Calculated properties

r²SCAN run on asymmetric Σ75 CSL boundary (3 -4 0)/(2 -11 10) (52.2°) with O solute atoms in BCC Mo, lowest-energy solute arrangement identified, 5.37 per nm² (remark: not checked against measurements; a lower structure may exist) finished: average segregation energy per solute atom, referenced to the solute's most stable site in bulk Mo (negative = bound) = -2.76 eV